{"formula": "NbMo3S8", "sg": "Pmm2", "case": "+1.5% uniaxial strain along [001]", "xc": "r²SCAN+D3(BJ)", "lattice constant a [Å]": 3.203, "lattice constant b [Å]": 12.14, "lattice constant c [Å]": 5.654, "density [g/cm³]": 4.812, "mean distance to the nearest neighbour [Å]": 2.412, "shortest distance from Nb to its first shell of neighbours [Å]": 2.433}
{"formula": "Cd2K4CS2", "sg": "P4/mmm", "case": "at p = 1.5 GPa", "xc": "GGA-PBE", "lattice constant a [Å]": 4.899, "lattice constant c [Å]": 9.809, "density [g/cm³]": 3.226, "mean distance to the nearest neighbour [Å]": 2.853, "shortest distance from S to its first shell of neighbours [Å]": 3.053, "longest distance from S to its first shell of neighbours [Å]": 3.057}
{"formula": "W2MoSi6", "sg": "C222", "xc": "GGA-PBEsol", "lattice constant a [Å]": 4.579, "lattice constant b [Å]": 7.941, "lattice constant c [Å]": 6.598, "density [g/cm³]": 8.751, "mean distance to the nearest neighbour [Å]": 2.558, "shortest distance from W to its first shell of neighbours [Å]": 2.573}
{"formula": "Co5O8", "sg": "F-43m", "xc": "GGA-PBEsol", "lattice constant a [Å]": 7.958, "density [g/cm³]": 5.570, "mean distance to the nearest neighbour [Å]": 1.864}